## H2O2/HF oxidation of the Ge-H bond in the SiGe cluster model GeH2(SiH3)-H, in water, microsolvated by 3 additional waters, 1 M etchant with its components preassociated, oxidation in a single step
LC-ωPBE-D3(BJ)/SMD//B3LYP-D4 results
remark: this method missed its lab check; B3LYP-D4 and ωB97M-V disagree, so the saddle may be misplaced; ωB97M-V's barriers for Ge and SiGe are far above those from measured etch rates
Gibbs free energy barrier at 25 °C (largest rise from the reactants or any preceding minimum): 171.5 kJ mol⁻¹
per-bond log10 TST rate (rate in s⁻¹) for 1 M preassociated etchant at T = 25 °C: -17.3

## the aqueous cleavage of the Si-H bond of Si(SiH3)3-H (a cluster model of silicon) by OH⁻, no further explicit waters, etchant at 1 mol/L, associative path
r2SCAN-D4/SMD//B3LYP-D4 results
remark: this method missed its lab check; with so few waters the barrier may be far off
Gibbs free energy barrier at 25 °C (largest rise from the reactants or any preceding minimum): 42.1 kJ mol⁻¹
lg(k/s⁻¹) per bond from Eyring theory at 25 °C and c(etchant) = 1 mol/L: 5.4

## aqueous-phase Si–Cl bond cleavage by H2O in a Si(SiH3)3–Cl cluster representing silicon after halogen etching, direct path (no adduct), 1 extra explicit water, pure water
r2SCAN-D4/SMD//B3LYP-D4 results
remark: this method missed its lab check; rough, as its top isn't a saddle; a lower path may exist
Gibbs free energy barrier at 25 °C (largest rise from the reactants or any preceding minimum): 82.5 kJ mol⁻¹
common logarithm of the transition-state theory (TST) rate per bond per second in pure water at 25 °C: -1.7

## H2O2/HCl oxidation of the Si-H bond in the SiGe cluster model Si(GeH3)3-H, in water, microsolvated by 3 additional waters, 1 M etchant with its components preassociated, oxidation in a single step
LC-ωPBE-D3(BJ)/SMD//B3LYP-D4 results
remark: this method missed its lab check
Gibbs free energy barrier at 25 °C (largest rise from the reactants or any preceding minimum): 158.0 kJ mol⁻¹
per-bond log10 TST rate (rate in s⁻¹) for 1 M preassociated etchant at T = 25 °C: -14.9

## reaction in water in which H2SO5 oxidizes the Si–C bond of Si(OSiH3)2(OH)-CH3 (a molecular model of an organosilicate low-k material), 3 additional explicit water molecules, 1 M preassociated etchant, stepwise oxidation
LC-ωPBE-D3(BJ)/SMD//B3LYP-D4 results
remark: this method missed its lab check; B3LYP-D4 and ωB97M-V disagree, so the saddle may be misplaced
Gibbs free energy barrier at 25 °C (largest rise from the reactants or any preceding minimum): 191.6 kJ mol⁻¹
per-bond log10 TST rate (rate in s⁻¹) for 1 M preassociated etchant at T = 25 °C: -20.8

## breaking of the In-N bond in a cluster model of InN, In(NH2)2(NH3)-NHIn(NH2)2(NH3), on reaction with F⁻ in the aqueous phase, 3 added explicit waters, c(etchant) = 1 mol/L, via initial addition of the new group to the metal
ωB97M-V/C-PCM//B3LYP-D4 results
remark: this method missed its lab check; the metal has fewer neighbors than in many solids, so may react far more easily than its film; the metal may hold too few waters; ωB97M-V's barriers on metals are below measured ones; forms with a further bridge, which can be much lower, were left out
Gibbs free energy barrier at 25 °C (largest rise from the reactants or any preceding minimum): 51.2 kJ mol⁻¹
lg(k/s⁻¹) per bond from Eyring theory at 25 °C and c(etchant) = 1 mol/L: 3.8

## the aqueous cleavage of the Si-P bond of Si(OH)3-PH2 (a cluster model of phosphorus-doped silicon) by F⁻, 3 further explicit waters, etchant at 1 mol/L, associative path
DLPNO-CCSD(T)/CBS//B3LYP-D4 plus ωB97M-V/SMD solvation results
remark: this method missed its lab check
Gibbs free energy barrier at 25 °C (largest rise from the reactants or any preceding minimum): 38.5 kJ mol⁻¹
lg(k/s⁻¹) per bond from Eyring theory at 25 °C and c(etchant) = 1 mol/L: 6.1

## the aqueous cleavage of the Al-P bond of Al(OH)2(H2O)-PH2 (a cluster model of AlP) by HCl, 3 further explicit waters, etchant at 1 mol/L, its parts already together, a path on which the metal first binds the new group
r2SCAN-D4/SMD//B3LYP-D4 results
remark: this method missed its lab check; the metal has fewer neighbors than in many solids, so may react far more easily than its film; the metal may hold too few waters; ωB97M-V's barriers on metals are below measured ones
Gibbs free energy barrier at 25 °C (largest rise from the reactants or any preceding minimum): 28.6 kJ mol⁻¹
per-bond log10 TST rate (rate in s⁻¹) for 1 M preassociated etchant at T = 25 °C: 7.8

## Si-N bond breaking by H2O (aqueous, Si3N4 cluster model SiF3-N(SiH3)2), +4 explicit H2O, pure H2O, associative
PBE0-D3(BJ)/SMD//B3LYP-D4 results
remark: this method missed its lab check; ωB97M-V's Si-N barriers are far below those from measured etch rates
Gibbs free energy barrier at 25 °C (largest rise from the reactants or any preceding minimum): 34.1 kJ mol⁻¹
common logarithm of the transition-state theory (TST) rate per bond per second in pure water at 25 °C: 6.8

## HF-mediated Ge–O cleavage of Ge(OH)F2-OSiH3 in water (cluster model for the oxide of SiGe), 3 additional explicit water molecules, 1 M etchant, associative mechanism
LC-ωPBE-D3(BJ)/SMD//B3LYP-D4 results
remark: this method missed its lab check; another path, with a much lower barrier, may be taken instead
Gibbs free energy barrier at 25 °C (largest rise from the reactants or any preceding minimum): 39.4 kJ mol⁻¹
lg(k/s⁻¹) per bond from Eyring theory at 25 °C and c(etchant) = 1 mol/L: 5.9

## Ge-H bond cleavage of cluster Ge(SiH3)3-H (SiGe model) by F⁻(aq) with NH4⁺(aq), microsolvated by 3 additional H2O, c(preassociated etchant) = 1 mol/L, direct path without an adduct
LC-ωPBE-D3(BJ)/SMD//B3LYP-D4 results
remark: this method missed its lab check; ωB97M-V's barriers for Ge and SiGe are far above those from measured etch rates
Gibbs free energy barrier at 25 °C (largest rise from the reactants or any preceding minimum): 160.1 kJ mol⁻¹
per-bond log10 TST rate (rate in s⁻¹) for 1 M preassociated etchant at T = 25 °C: -15.3

## HCl-mediated Sn–O bond scission in aqueous Sn(CH3)(OH)2-OSn(OH)2CH3 (a molecular model of a tin-oxo photoresist), reactants plus 3 explicit H2O, preformed etchant complex conc. 1 M, incoming group attaches to the metal first
ωB97M-V/SMD//B3LYP-D4 results
remark: this method missed its lab check; the vibrations don't confirm a saddle; the metal has fewer neighbors than in many solids, so may react far more easily than its film; the metal may hold too few waters; ωB97M-V's barriers on metals are below measured ones; forms with a further bridge, which can be much lower, were left out
Gibbs free energy barrier at 25 °C (largest rise from the reactants or any preceding minimum): 17.9 kJ mol⁻¹
per-bond log10 TST rate (rate in s⁻¹) for 1 M preassociated etchant at T = 25 °C: 9.7